Computed values

According to r2SCAN, orthorhombic RuIr2NiSi8 in Cmmm has an electronic density of states near the Fermi level (within about 0.4 eV) of 0.335 states/eV per atom. At the r2SCAN+rVV10 level, the Sb(Ti) defect in trigonal TiSnS2Se2 in P3m1 (1 in every 4 substituted) shows a calculated largest energy gap near the Fermi level of 0.324 eV and a calculated electronic gap between occupied and empty levels of 0.000 eV. At the PBEsol level, a (100) slab of tetragonal Co2NiSi6 in I4/mmm (3.8 Å thick film) shows a surface energy σ of 1.81 J/m². According to PBE, a (100) slab of orthorhombic VCoSi in Pnma (11.8 Å thick film) (remark: doubtful: it includes the strain energy of another functional's geometry) has a surface energy σ of 3.09 J/m². At the PBEsol level, a (100) slab of orthorhombic In2Ga2AlAs5 in Imm2 (4.1 Å thick film) shows an ionization potential (IP) of 5.13 eV. According to PBE, Hg substituting for Ga in La2GaAlO6 in R-3 (1 in 4) has a calculated largest energy gap near the Fermi level of 3.401 eV and a calculated electronic gap between occupied and empty levels of 0.000 eV. At the PBE level, a (001) slab of monoclinic SnGeSi in C2/m (slab thickness 5.3 Å, H-passivated) shows an ionization potential (IP) of 4.81 eV. At the MACE-MPA-0 (machine-learned potential) level, NiCu2Al4 in R3m shows a cell volume per atom of 14.2 Å3/atom. According to LDA, the (110) surface of γ-TiAl in P4/mmm (6.0 Å film) (remark: doubtful: it includes the strain energy of another functional's geometry) has a surface energy σ of 1.97 J/m². According to revPBE+D3(BJ), an ultrathin sheet of BiSbTe3 has a conduction band minimum below the vacuum level of 4.36 eV. According to LDA, tetragonal KZn2Ga2 in P4/nmm has an electronic density of states near the Fermi level (within about 0.2 eV) of 0.431 states/eV per atom. At the r2SCAN level, a thin (0001)-oriented layer of aluminium (Al) (~12 Å thick, outermost Al replaced by In) shows an electronic density of states near the Fermi level (within about 0.2 eV) of 0.446 states/eV per atom. According to rev-vdW-DF2, rhombohedral Hf4N3 in R3m (remark: doubtful) has an electronic density of states near the Fermi level (within about 0.4 eV) of 0.421 states/eV per atom. At the PBEsol level, an ultrathin sheet of B2PN shows an ionization potential (IP) of 4.85 eV. According to PBE, D019 Fe3Ga in P63/mmc has a net spin moment of 1.58 μ_B/atom. According to PBE, the Mo(Bi) defect in rhombohedral lithium hexafluorobismuthate (LiBiF6) in R-3 (1 in every 4 substituted) has a total spin moment ms of the cell of 0.922 μ_B and a highest spin moment of any atom of 0.274 μ_B. At the PET-MAD-S 1.6 (machine-learned potential) level, the (11-20) surface of YSeH in P-6m2 (3.8 Å film) shows a surface energy σ of 0.77 J/m². At the PBEsol level, orthorhombic Ti3SiO8 in C222 shows a cell volume per atom of 10.7 Å3/atom. At the PBEsol level, a neutral Sn-on-Si antisite in SnSi4C5 in I-4 (30-atom cell) shows a calculated largest energy gap near the Fermi level of 1.493 eV and a calculated electronic gap between occupied and empty levels of 1.493 eV. At the LDA level, tetragonal Pb2Sn2Se3S in I4/mmm shows a heat of formation of -0.50 eV atom⁻¹. According to PET-OMat-S (machine-learned potential), ilmenite-type MnNiO3 (remark: not the ground state) has a cell volume per atom of 9.9 Å3/atom. At the WC level, the Ag(Sr) defect in cubic strontium difluoride (1 in every 8 substituted) shows a total spin moment ms of the cell of 1 μ_B and a highest spin moment of any atom of 0.571 μ_B. At the PBEsol level, a (11-20) slab of rhombohedral MgCdZn3S5 in R3m (7.8 Å thick film) shows a conduction band minimum below the vacuum level of 3.74 eV. At the r2SCAN+rVV10 level, Sb8TeSe4S7 in Pm shows an electron band mass of 0.33 m₀. According to revPBE, a (111) slab of L12 Fe3Ni (8.1 Å thick film) has an electronic density of states near the Fermi level (within about 0.2 eV) of 1.224 states/eV per atom, a spin polarization near the Fermi level of -28.27 % and a highest spin moment of any atom of 2.676 μ_B. According to PBE+D3(BJ), an ultrathin sheet of rhombohedral TaAsBr in R3m (1-layer) (remark: doubtful) has a work function Φ of 3.86 eV. At the PBEsol+D3(BJ) level, a (110) slab of orthorhombic strontium carbonate (SrCO3) in Pnma (8.4 Å thick film) shows a conduction band minimum below the vacuum level of 1.54 eV. At the PBE level, the In(Pb) defect in tetragonal SrPbNb2O6 in P4/mmm (1 in every 4 substituted) shows an electronic density of states near the Fermi level (within about 0.4 eV) of 0.281 states/eV per atom. At the vdW-DF-cx level, monoclinic SnGeO4 in P21/c shows a cell volume per atom of 10.3 Å3/atom. At the PBEsol level, the V(Co)^{×} defect in tetragonal IrCoAl2 in P4/mmm (32-atom supercell) shows an electronic density of states near the Fermi level (within about 0.4 eV) of 0.298 states/eV per atom, a spin polarization near the Fermi level of 0.34 %, a total spin moment ms of the cell of 0.342 μ_B and a highest spin moment of any atom of 0.102 μ_B. According to HSE06, Al substituting for Pb in Pb2ZrTiO6 in P4mm (1 in 6) (remark: doubtful: the step to a band edge, which was taken from another method's bands, may not hold here) has a calculated largest energy gap near the Fermi level of 3.092 eV and a calculated electronic gap between occupied and empty levels of 0.403 eV. At the LDA level, the (001) surface of diamond cubic Si in Fd-3m (9.5 Å film, hydrogen-capped) shows an ionization potential (IP) of 5.19 eV.